Formula & Symmetry & Case & Functional & Remark & Result \\
\hline
PbSrH2O2ClBr & P3m1, No. 156 & +0.8% uniaxial strain along [11-20] & CHGNet 0.3.0 (machine-learned potential) & - & volume 20.1 Å³/atom \\
Zn3Nb4 & P6/mmm, No. 191 & - & PBEsol & - & volume 15.7 Å³/atom \\
Pb5GeO8 & P-1, No. 2 & - & vdW-DF-cx & doubtful & hole mass (harmonic mean over directions) 1.495 m_e \\
PbMg2SrTe4 & P2/m, No. 10 & - & LDA & - & calculated band gap 0.71 eV \\